Calculated properties

crystal, system, theory, remark, result
amorphous SiO₂ surface with an OH density of 4.1 nm⁻², "reaction [CH3O3S]* + Ru(EtCp)2 → EtCp* + [CH3O3S]Ru(EtCp) (Ru(EtCp)2 = bis(ethylcyclopentadienyl)ruthenium) at a full inhibitor layer of methanesulfonic acid (bound by MeSO3H + OH* → CH3SO3* + H2O; 3.4 per nm²), less one molecule per cell,, 1.45 nm² slab cell, gas phase at 10 Pa", transition-state theory on ωB97M-V//r²SCAN+rVV10, "not checked against measurements; from a constrained structure, not a true saddle; one patch of a glass that a learned potential made; the constraint may raise the top; the slab has a lower form; with estimated vibrations", "log₁₀ of the net reaction rate per surface site (s⁻¹) at 150 °C, side reactions ignored -40.3; log₁₀ of the net reaction rate per surface site (s⁻¹) at 250 °C, side reactions ignored -33.2; log₁₀ of the net reaction rate per surface site (s⁻¹) at 350 °C, side reactions ignored -28.4"
bare Ru(0001), "reaction HfCp(NMe2)3 → C11H22HfN3* + H* (by C-H scission; HfCp(NMe2)3 = (cyclopentadienyl)tris(dimethylamido)hafnium) at a full inhibitor layer of 3-hexyne (bound by hexyne → C6H9* + ½ H2; 3.2 per nm²), 1.57 nm² cell, gas at 10 Pa", transition-state theory on optB88-vdW//r²SCAN+rVV10, "not checked against measurements; a product has no bond to the surface, and might desorb; assumes that the H is carried off; with estimated vibrations", "log₁₀ of the net reaction rate per surface site (s⁻¹) at 150 °C, side reactions ignored -17.5; log₁₀ of the net reaction rate per surface site (s⁻¹) at 250 °C, side reactions ignored -15.5; log₁₀ of the net reaction rate per surface site (s⁻¹) at 350 °C, side reactions ignored -14.1"
amorphous HfO2 with 6.7 OH per nm², "reaction [C4H9S]* + Ru(EtCp)2 → EtCp* + [C4H9S]Ru(EtCp) (Ru(EtCp)2 = bis(ethylcyclopentadienyl)ruthenium) at a full inhibitor layer of butanethiol (bound by BuSH + OH* → C4H9S* + H2O; 3.3 per nm²), less one molecule per cell,, 1.19 nm² cell, gas at 10 Pa", transition-state theory on HSE06-D3(BJ)//r²SCAN+rVV10, "not checked against measurements; a lower path may exist; from a constrained structure, not a true saddle; one patch of a glass that a learned potential made; the constraint may raise the top; the separated products may be too high; the true top may be higher; with estimated vibrations", "log₁₀ of the net reaction rate per surface site (s⁻¹) at 150 °C, side reactions ignored -37.5; log₁₀ of the net reaction rate per surface site (s⁻¹) at 250 °C, side reactions ignored -30.7; log₁₀ of the net reaction rate per surface site (s⁻¹) at 350 °C, side reactions ignored -26.1"
amorphous Al₂O₃ surface with an OH density of 7.2 nm⁻², "reaction O-H* + SiH3(nBu) → O-SiH2(nBu)* + H2 (SiH3(nBu) = butylsilane), 1.11 nm² slab cell, gas phase at 10 Pa", transition-state theory on optB88-vdW//r²SCAN+rVV10, r2SCAN+rVV10 missed its lab check on sticking probabilities; a higher saddle may lie on the way; includes a surface proton's move; one patch of a glass that a learned potential made; the slab has a lower form, "log₁₀ of the net reaction rate per surface site (s⁻¹) at 150 °C, side reactions ignored -3.4; log₁₀ of the net reaction rate per surface site (s⁻¹) at 250 °C, side reactions ignored -3.2; log₁₀ of the net reaction rate per surface site (s⁻¹) at 350 °C, side reactions ignored -3.1; log₁₀ of the net reaction rate per surface site (s⁻¹) at 450 °C, side reactions ignored -3.0"